| crystal | space group | functional | hole eff. mass (directional harmonic avg.) [m_e] | Voigt–Reuss–Hill shear modulus [GPa] | VRH-averaged elastic modulus E [GPa] | elastic tensor component C$_{11}$ [GPa] | elastic tensor component C$_{12}$ [GPa] |
|---|---|---|---|---|---|---|---|
| Rb$_2$AgCoCl$_6$ | P$\bar{3}$m1 | PBEsol | 2.846 | 5.94 | 15.37 | 27.61 | 8.60 |